ZrPbN2 in P3m1, trigonal by PBE+D3(BJ) => minimum optical phonon frequency ω_min at the Γ point (imaginary modes negative) 57.10 cm^-1
cubic tungsten trioxide, cell parameters taken from ReO3 by DFT (PBE) => minimum optical phonon frequency ω_min at the Γ point (imaginary modes negative) -248.2 cm^-1
CuSb4 in Ccce by MACE-MPA-0 (machine-learned potential) => minimum optical phonon frequency ω_min at the Γ point (imaginary modes negative) 24.26 cm^-1
Sn2BiNbO6 in P4/mmm by DFT (PBE) => minimum optical phonon frequency ω_min at the Γ point (imaginary modes negative) -236.7 cm^-1
Ga3PAs2 in Imm2, orthorhombic by SevenNet-l3i5 (machine-learned potential) => minimum optical phonon frequency ω_min at the Γ point (imaginary modes negative) 82.57 cm^-1
TaHf2ScO8 in I-4, tetragonal by MACE-MPA-0 (machine-learned potential) => minimum optical phonon frequency ω_min at the Γ point (imaginary modes negative) 63.98 cm^-1
aluminum orthoborate (AlBO3) in R-3c, rhombohedral, cell parameters taken from CrBO3 by PET-OMat-S (machine-learned potential) => minimum optical phonon frequency ω_min at the Γ point (imaginary modes negative) 224.1 cm^-1
α-quartz silica in P3_221, trigonal by DFT (PBEsol) => minimum optical phonon frequency ω_min at the Γ point (imaginary modes negative) 121.3 cm^-1, average high-frequency dielectric constant 2.481 [observed: electronic permittivity 2.4 (α-quartz)]
Sn2CO6 in C222, orthorhombic by SevenNet-l3i5 (machine-learned potential) => minimum optical phonon frequency ω_min at the Γ point (imaginary modes negative) -154.5 cm^-1
B2 ruthenium aluminide, -1.2% axial strain in the [110] direction by DFT (PBE) => minimum optical phonon frequency ω_min at the Γ point (imaginary modes negative) 301.1 cm^-1
GaZn2Li2Sb in Pm, monoclinic by SevenNet-l3i5 (machine-learned potential) => minimum optical phonon frequency ω_min at the Γ point (imaginary modes negative) 23.46 cm^-1
Cd6SSe4Te in P3m1, trigonal by PET-OMat-S (machine-learned potential) => minimum optical phonon frequency ω_min at the Γ point (imaginary modes negative) 20.00 cm^-1
GaCr3O in Pm-3m, cubic, P = 5 GPa by SevenNet-l3i5 (machine-learned potential) => minimum optical phonon frequency ω_min at the Γ point (imaginary modes negative) -329.1 cm^-1
niobium disulfide (NbS2) in P6_3/mmc, hexagonal by PBE+D3(BJ) => minimum optical phonon frequency ω_min at the Γ point (imaginary modes negative) 39.06 cm^-1
2H-gold, +3.6% shear deformation between [1-100] and [0001] by EAM (force field) => minimum optical phonon frequency ω_min at the Γ point (imaginary modes negative) 48.26 cm^-1
In2Ba3O3Te3 in Imm2, orthorhombic by MACE-MPA-0 (machine-learned potential) => minimum optical phonon frequency ω_min at the Γ point (imaginary modes negative) -122.5 cm^-1
Sr2ZnN2 in I4/mmm, +2% biaxial strain in the (001) plane by DFT (PBE) => minimum optical phonon frequency ω_min at the Γ point (imaginary modes negative) 110.5 cm^-1
calcium zirconate (CaZrO3) in P4mm, tetragonal by SevenNet-l3i5 (machine-learned potential) => minimum optical phonon frequency ω_min at the Γ point (imaginary modes negative) 85.35 cm^-1
YKS2 in R-3m, rhombohedral, +3% axial strain in the [1-100] direction by DFT (PBE) => minimum optical phonon frequency ω_min at the Γ point (imaginary modes negative) 95.93 cm^-1, average high-frequency dielectric constant 4.759, long-wavelength index of refraction (isotropic average) 2.182
Sn2SSeTe2 in C2/m by SevenNet-0 (machine-learned potential) => minimum optical phonon frequency ω_min at the Γ point (imaginary modes negative) 18.63 cm^-1
gallium(II) sulfide (GaS), isolated sheet by r2SCAN meta-GGA => minimum optical phonon frequency ω_min at the Γ point (imaginary modes negative) 73.29 cm^-1
HgTe in F-43m, +1.6% uniaxial strain along [001] by r2SCAN meta-GGA => minimum optical phonon frequency ω_min at the Γ point (imaginary modes negative) 100.4 cm^-1
rocksalt sodium hydride, +2% biaxial strain parallel to (001), zero out-of-plane strain by DFT (PBE) => minimum optical phonon frequency ω_min at the Γ point (imaginary modes negative) 426.0 cm^-1, average high-frequency dielectric constant 3.125
rutile (titanium dioxide), +1.5% biaxial strain parallel to (100) by rigid-ion Morse (force field) => minimum optical phonon frequency ω_min at the Γ point (imaginary modes negative) 230.7 cm^-1